DFT results

According to revPBE+D3(BJ), Al3PAs2 (P3m1) (remark: without LO-TO splitting) has an ω_max(Γ) of 451 cm^-1.

At the PET-OMAD-S (machine-learned potential) level, In7As3Sb4 (Cm) (remark: without LO-TO splitting) shows an ω_max(Γ) of 206 cm^-1.